Simulation summary

PBEsol on r²SCAN geometries gives vacancy-mediated migration of Sn in RhSi in Pnma, no. 62 (substitutional on the Si site, paired with a Si vacancy, b < a < c setting, chemical potentials limited by the elemental phases or spontaneous vacancy formation, competing compounds neglected) (remark: the same calculation in r2SCAN missed its lab check; diffusion in real samples may be far faster) an activation energy of diffusion with equilibrium vacancies (Rh-rich) of 2.62 eV and an activation energy of diffusion with equilibrium vacancies (Si-rich) of 4.39 eV.
PBEsol on r²SCAN geometries gives vacancy-mediated migration of Li in W in Pm-3n, no. 223 (substitutional on the W site, paired with V_W) (remark: the same calculation in r2SCAN missed its lab check on differences between solutes) an activation energy of diffusion with equilibrium vacancies of 6.04 eV and an activation energy of diffusion at a fixed vacancy concentration of 2.28 eV.
r²SCAN predicts that vacancy-mediated migration of Cr in Ni2Al3 in P-3m1, no. 164 (substitutional on the Al site, paired with an Al vacancy, chemical potentials limited by the elemental phases or spontaneous vacancy formation, competing compounds neglected) (remark: this method missed its lab check; an upper bound; diffusion in real samples may be far faster) has an activation energy of diffusion with equilibrium vacancies (Ni-rich) of 2.86 eV and an activation energy of diffusion with equilibrium vacancies (Al-rich) of 3.93 eV.
PBEsol on r²SCAN geometries predicts that vacancy-mediated migration of Cr in Pd2Si in P-62m, no. 189 (substitutional on the Pd site, paired with a Pd vacancy, chemical potentials limited by the elemental phases or spontaneous vacancy formation, competing compounds neglected) (remark: the same calculation in r2SCAN missed its lab check; diffusion in real samples may be far faster) has an activation energy of diffusion with equilibrium vacancies (Pd-rich) of 2.97 eV and an activation energy of diffusion with equilibrium vacancies (Si-rich) of 1.82 eV.
PBEsol on r²SCAN geometries gives vacancy-mediated migration of Ge in WC in P-6m2, no. 187 (substitutional on the W site, paired with a W vacancy, chemical potentials limited by the elemental phases or spontaneous vacancy formation, competing compounds neglected) (remark: the same calculation in r2SCAN missed its lab check; diffusion in real samples may be far faster) an activation energy of diffusion with equilibrium vacancies (W-rich) of 9.60 eV and an activation energy of diffusion with equilibrium vacancies (C-rich) of 9.11 eV.
PBEsol on r²SCAN geometries predicts that vacancy-mediated migration of Sc in Au in Fm-3m, no. 225 (substitutional on the Au site, paired with V_Au) (remark: the same calculation in r2SCAN missed its lab check on differences between solutes) has an activation energy of diffusion with equilibrium vacancies of 1.61 eV and an activation energy of diffusion at a fixed vacancy concentration of 0.95 eV.
RPBE on r²SCAN geometries gives vacancy-mediated migration of Pt in Ru2Al3 in I4/mmm, no. 139 (substitutional on the Ru site, paired with a Ru vacancy, chemical potentials limited by the elemental phases or spontaneous vacancy formation, competing compounds neglected) (remark: the same calculation in r2SCAN missed its lab check; an upper bound; diffusion in real samples may be far faster) an activation energy of diffusion with equilibrium vacancies (Ru-rich) of 5.28 eV and an activation energy of diffusion with equilibrium vacancies (Al-rich) of 3.60 eV.
RPBE on r²SCAN geometries predicts that vacancy-mediated migration of Ta in OsAl in Pm-3m, no. 221 (initial Ta substitution on the Os sublattice with an Os vacancy, most stable pair places Ta on an Al site, chemical-potential bounds set by the pure elements or zero vacancy formation energy, no other compounds considered) (remark: the same calculation in r2SCAN missed its lab check; an upper bound; diffusion in real samples may be far faster) has an activation energy of diffusion with equilibrium vacancies (Os-rich) of 3.72 eV and an activation energy of diffusion with equilibrium vacancies (Al-rich) of 2.99 eV.
PBEsol on r²SCAN geometries predicts that Mg migration by the vacancy mechanism in Ti5Si3 in P63/mcm (on Ti's site, paired with a vacancy of Ti, rich limits set by the pure elements or spontaneous vacancies, ignoring other compounds) (remark: the same calculation in r2SCAN missed its lab check; a structure wasn't relaxed in its final electronic state; diffusion in real samples may be far faster) has an activation energy of diffusion with equilibrium vacancies (Ti-rich) of 5.65 eV and an activation energy of diffusion with equilibrium vacancies (Si-rich) of 4.31 eV.
optB86b-vdW on r²SCAN geometries predicts that Ca migration by the vacancy mechanism in RuAl in Pm-3m (on Al's site, paired with a vacancy of Al, rich limits set by the pure elements or spontaneous vacancies, ignoring other compounds) (remark: the same calculation in r2SCAN missed its lab check; an upper bound; the vacancy wasn't relaxed in its final electronic state; diffusion in real samples may be far faster) has an activation energy of diffusion with equilibrium vacancies (Ru-rich) of 5.26 eV and an activation energy of diffusion with equilibrium vacancies (Al-rich) of 6.51 eV.
r²SCAN predicts that Al migration by the vacancy mechanism in NbSi2 in P6222 (on Si's site, paired with a vacancy of Si, rich limits set by the pure elements or spontaneous vacancies, ignoring other compounds) (remark: this method missed its lab check; diffusion in real samples may be far faster) has an activation energy of diffusion with equilibrium vacancies (Nb-rich) of 2.49 eV and an activation energy of diffusion with equilibrium vacancies (Si-rich) of 3.29 eV.
PBEsol on r²SCAN geometries predicts that Y migration by the vacancy mechanism in RuTi in Pm-3m (starting from Y on Ru's site and a vacancy of Ru, whose lowest pair has Y moved to Ti's site, rich limits set by the pure elements or spontaneous vacancies, ignoring other compounds) (remark: the same calculation in r2SCAN missed its lab check; a structure wasn't relaxed in its final electronic state; may not be converged with the cell's size; an upper bound; diffusion in real samples may be far faster) has an activation energy of diffusion with equilibrium vacancies (Ru-rich) of 6.15 eV and an activation energy of diffusion with equilibrium vacancies (Ti-rich) of 4.64 eV.
RPBE on r²SCAN geometries gives vacancy-mediated migration of Fe in TiSi2 in Cmcm, no. 63 (replacing titanium, paired with a titanium vacancy, axes a < c < b, rich limits from the pure elements or spontaneous vacancy formation, competing compounds not considered) (remark: the same calculation in r2SCAN missed its lab check; an upper bound; diffusion in real samples may be far faster) an activation energy of diffusion with equilibrium vacancies (Ti-rich) of 5.99 eV and an activation energy of diffusion with equilibrium vacancies (Si-rich) of 4.62 eV.
RPBE on r²SCAN geometries gives vacancy-mediated migration of Y in Mo3Si in Pm-3n, no. 223 (substitutional on the Mo site, paired with a Mo vacancy, chemical potentials limited by the elemental phases or spontaneous vacancy formation, competing compounds neglected) (remark: the same calculation in r2SCAN missed its lab check; diffusion in real samples may be far faster) an activation energy of diffusion with equilibrium vacancies (Mo-rich) of 4.50 eV and an activation energy of diffusion with equilibrium vacancies (Si-rich) of 4.09 eV.
r²SCAN predicts that vacancy-mediated migration of Rh in IrO2 in P4_2/mnm, no. 136 (substitutional on the Ir site, paired with an Ir vacancy, chemical potentials limited by the elemental phases or spontaneous vacancy formation, competing compounds neglected) (remark: this method missed its lab check; diffusion in real samples may be far faster) has an activation energy of diffusion with equilibrium vacancies (Ir-rich) of 8.46 eV and an activation energy of diffusion with equilibrium vacancies (O-rich) of 5.61 eV.
optB86b-vdW on r²SCAN geometries gives Cr migration by the vacancy mechanism in Ta2N in P-31m (on Ta's site, paired with a vacancy of Ta, rich limits set by the pure elements or spontaneous vacancies, ignoring other compounds) (remark: the same calculation in r2SCAN missed its lab check; diffusion in real samples may be far faster) an activation energy of diffusion with equilibrium vacancies (Ta-rich) of 5.28 eV and an activation energy of diffusion with equilibrium vacancies (N-rich) of 3.74 eV.